Simulation summary

When BiCoO6Ra2 (space group I4/mmm) is calculated with HSE06, the Eg (HSE06) is 1.28 eV.